DFT results

Calculations on Pb4SeTeS2 (Cmmm, orthorhombic) with HSE06 hybrid DFT yield a calculated bandgap energy of 0.6 eV.
Calculations on a (010)-oriented surface of HfPTe (Immm, orthorhombic) (11.1 Å thick) with MACE-MPA-0 (machine-learned potential) yield a surface formation energy of 0.2 J/m2.
With r2SCAN+rVV10, we obtain for a neutral vacancy on the Nb sublattice (V_{Nb}) in TiNbNi2Si4 (P4mm, tetragonal) (32 atoms per supercell) an electronic density of states near the Fermi level (within about 0.4 eV) of 0.587 states/eV per atom.
With DFT (PBEsol), we obtain for the (11-20) surface of CoPt3Ni3 (R3m) (5.3 Å film) a surface formation energy of 2.4 J/m2.
Calculations on a slab cut parallel to the (110) plane of lead(IV) oxide (≈9-Å-thick layer) with HSE06 hybrid DFT (remark: doubtful: this k-mesh is coarse for a metal) yield an ionization energy of 7.9 eV.
Calculations on neutral antisite Sn on the Pd sublattice (Sn_{Pd}) in LaPdAuSn2 (P4/nmm, tetragonal) (30 atoms per supercell) with r2SCAN meta-GGA yield an electronic density of states near the Fermi level (within about 0.4 eV) of 0.378 states/eV per atom.
With optB86b-vdW, we obtain for a (11-20)-oriented surface of TiCoSi4 (R-3m, rhombohedral) (5.4 Å thick) an electronic density of states near the Fermi level (within about 0.2 eV) of 0.618 states/eV per atom.
With HSE06 hybrid DFT, we obtain for a Bi-on-Mn substitution (Bi_{Mn}) in MnCr2SnO6 (R3, rhombohedral) (1 in every 4 substituted) a calculated widest DOS gap near the Fermi level EF of 2.966 eV, a calculated occupied-unoccupied gap of 0.000 eV, a total spin moment ms of the cell of 9.995 μB and a maximum site-projected spin moment of 4.558 μB.
Calculations on a neutral vacancy on the Ga sublattice (V_{Ga}) (next to 1 In and 3 Se) in InGa2TeSe2 (P3m1, trigonal) (48 atoms per supercell) with MS0 (remark: doubtful) yield a calculated widest DOS gap near the Fermi level EF of 0.470 eV.
With HSE06+D3, we obtain for PbMn2I6 (C2/m, monoclinic) a maximum site-projected spin moment of 4.554 μB.
Calculations on a (110)-oriented surface of Y4RuPt3 (P4/mmm, tetragonal) (12.1 Å thick) with r2SCAN+SOC yield a work function of 3.4 eV.
With HSE06 hybrid DFT, we obtain for a (111)-oriented surface of Mg2RuH6 (Fm-3m, cubic) (3.8 Å thick) a calculated bandgap energy of 4.8 eV.
Calculations on a (100)-oriented surface of Cu2InFeSe4 (I-42m, tetragonal) (11.3 Å thick) with DFT (PBEsol) yield a surface formation energy of 0.6 J/m2.
Calculations on the (100) surface of LaO3 (Cmcm) (10.1 Å film) with r2SCAN meta-GGA yield a work function of 3.6 eV.
Calculations on Co substituting for Sn in Cu3Sn (P63/mmc) (1 in 6) with DFT (PBEsol) yield an electronic density of states near the Fermi level (within about 0.4 eV) of 0.414 states/eV per atom, an electron spin polarization in an energy window around EF of -25.92 %, a total spin moment ms of the cell of 1.648 μB and a maximum site-projected spin moment of 1.464 μB.
With r2SCAN meta-GGA, we obtain for a (11-20)-oriented surface of Nb2CN (P-6m2, hexagonal) (4.5 Å thick) a work function of 4.0 eV.